crystal & space group & method & me* [mₑ] \\
\hline
CsNaPtH2 & R3m & PBEsol & 0.68 \\